Computed values

Formula & Space group & Theory & Result \\
\hline
Ti2NiZn3 & P6/mmm, hexagonal & r2SCAN & electric field gradient Vzz at Ni 4.30 ×10²¹ V/m²; EFG asymmetry (Ni) 0.00; magnitude of the Ni quadrupole coupling constant 16.9 MHz; position of the highest-frequency peak in the nickel NQR spectrum 8.43 MHz; electric field gradient Vzz at Zn 6.32 ×10²¹ V/m²; EFG asymmetry (Zn) 0.53 \\
HfTi2Pd4Sb4 & I-42m, tetragonal & r2SCAN & electric field gradient Vzz at Hf -4.95 ×10²¹ V/m²; EFG asymmetry (Hf) 0.00; magnitude of the Hf quadrupole coupling constant 403 MHz; position of the highest-frequency peak in the hafnium NQR spectrum 86.4 MHz; electric field gradient Vzz at Ti 0.27 ×10²¹ V/m²; EFG asymmetry (Ti) 0.00 \\
Sc3Pt4In & R-3m & r2SCAN & electric field gradient Vzz at In 1.22 ×10²¹ V/m²; EFG asymmetry (In) 0.00; magnitude of the In quadrupole coupling constant 22.7 MHz; position of the highest-frequency peak in the indium NQR spectrum 3.78 MHz \\
SrCaYBiO6 & P-4n2, tetragonal & r2SCAN & electric field gradient Vzz at Sr 9.07 ×10²¹ V/m²; EFG asymmetry (Sr) 0.87; magnitude of the Sr quadrupole coupling constant 66.9 MHz; position of the highest-frequency peak in the strontium NQR spectrum 10.4 MHz; electric field gradient Vzz at Ca 5.90 ×10²¹ V/m²; EFG asymmetry (Ca) 0.62 \\
Ba4AgTe3 & Pmmm, orthorhombic & r2SCAN+rVV10 & electric field gradient Vzz at Ag -6.38 ×10²¹ V/m²; EFG asymmetry (Ag) 0.09 \\
CsLa2CuSe4 & Cmcm & r2SCAN+rVV10 & electric field gradient Vzz at Cs -3.85 ×10²¹ V/m²; EFG asymmetry (Cs) 0.46; magnitude of the Cs quadrupole coupling constant 0.319 MHz; position of the highest-frequency peak in the cesium NQR spectrum 0.067 MHz; electric field gradient Vzz at La 1.28 ×10²¹ V/m²; EFG asymmetry (La) 0.11 \\
GaZrSbO6 & P42nm, tetragonal & r2SCAN & electric field gradient Vzz at Ga 1.63 ×10²¹ V/m²; EFG asymmetry (Ga) 0.95; magnitude of the Ga quadrupole coupling constant 6.73 MHz; position of the highest-frequency peak in the gallium NQR spectrum 3.84 MHz; electric field gradient Vzz at Zr 7.82 ×10²¹ V/m²; EFG asymmetry (Zr) 0.30 \\
YNbCo4B4 & P4/mmm & r2SCAN & electric field gradient Vzz at Co 1.02 ×10²¹ V/m²; EFG asymmetry (Co) 0.88; magnitude of the Co quadrupole coupling constant 10.4 MHz; position of the highest-frequency peak in the cobalt NQR spectrum 2.04 MHz \\